CdPt₃ [P4/mmm, tetragonal]
functional: BEEF-vdW
elastic constant C13: 144.2 GPa
elastic constant C33: 227.6 GPa
elastic constant C44: 62.61 GPa
Poisson's ratio (Hill average): 0.360
longitudinal speed of sound in a polycrystal: 3.710 km/s
transverse speed of sound in a polycrystal: 1.735 km/s

Al₅GaN₅As [R3, rhombohedral]
functional: r2SCAN meta-GGA
elastic constant C13: 80.81 GPa
elastic constant C33: 315.8 GPa
elastic constant C44: 84.48 GPa
Poisson's ratio (Hill average): 0.256
Vickers hardness (empirical estimate): 14.72 GPa
longitudinal speed of sound in a polycrystal: 8.645 km/s

IrCuZnAl [I-4m2]
functional: HSE06 hybrid DFT
elastic constant C13: 176.1 GPa
elastic constant C33: 191.1 GPa
elastic constant C44: 96.64 GPa
Poisson's ratio (Hill average): 0.390
longitudinal speed of sound in a polycrystal: 4.539 km/s
transverse speed of sound in a polycrystal: 1.930 km/s

MgCsAs [P4/nmm, tetragonal]
functional: GGA-PBEsol
elastic constant C13: 12.21 GPa
elastic constant C33: 23.83 GPa
elastic constant C44: 12.61 GPa
Poisson's ratio (Hill average): 0.193
longitudinal speed of sound in a polycrystal: 3.186 km/s
transverse speed of sound in a polycrystal: 1.965 km/s

Zn₂CdCa₂Te₅ [I4̄m2, tetragonal]
functional: HSE06 hybrid DFT
elastic constant C13: 30.79 GPa
elastic constant C33: 54.93 GPa
elastic constant C44: 2.15 GPa
Poisson's ratio (Hill average): 0.422

LaNaTe₂ [R3̄m, rhombohedral]
functional: GGA-PBEsol
elastic constant C13: 18.95 GPa
elastic constant C33: 35.68 GPa
elastic constant C44: 15.91 GPa
Poisson's ratio (Hill average): 0.265
longitudinal speed of sound in a polycrystal: 3.115 km/s
transverse speed of sound in a polycrystal: 1.760 km/s

ordered Cs₀.₅Na₀.₅ZnP [P4mm, tetragonal]
functional: DFT-LDA
elastic constant C13: 14.29 GPa
elastic constant C33: 36.15 GPa
elastic constant C44: 3.96 GPa
Poisson's ratio (Hill average): 0.318

CsBe4As3 [P4/mmm]
functional: GGA-PBEsol
elastic constant C13: 24.06 GPa
elastic constant C33: 76.70 GPa
elastic constant C44: 34.77 GPa
Poisson's ratio (Hill average): 0.204
longitudinal speed of sound in a polycrystal: 4.689 km/s
transverse speed of sound in a polycrystal: 2.859 km/s

BiCsS₂ [R3m, rhombohedral]
functional: GGA-PBEsol
elastic constant C13: 26.02 GPa
elastic constant C33: 76.42 GPa
elastic constant C44: 21.30 GPa
Poisson's ratio (Hill average): 0.280
longitudinal speed of sound in a polycrystal: 3.462 km/s
transverse speed of sound in a polycrystal: 1.915 km/s

BVO₄ [I4₁/amd, tetragonal]
functional: GGA-PBEsol
elastic constant C13: 170.2 GPa
elastic constant C33: 660.5 GPa
elastic constant C44: 183.3 GPa
Poisson's ratio (Hill average): 0.236
longitudinal speed of sound in a polycrystal: 10.75 km/s
transverse speed of sound in a polycrystal: 6.318 km/s

HfCdN₂ [I4₁/amd, tetragonal]
functional: WC
elastic constant C13: 134.5 GPa
elastic constant C33: 210.3 GPa
elastic constant C44: 102.5 GPa
Poisson's ratio (Hill average): 0.292
longitudinal speed of sound in a polycrystal: 5.458 km/s
transverse speed of sound in a polycrystal: 2.960 km/s

TiSi₃C₄ [P3m1, trigonal]
functional: GFN1-xTB (tight binding)
elastic constant C13: 97.51 GPa
elastic constant C33: 337.0 GPa
elastic constant C44: 61.67 GPa
Poisson's ratio (Hill average): 0.292
longitudinal speed of sound in a polycrystal: 9.698 km/s
transverse speed of sound in a polycrystal: 5.256 km/s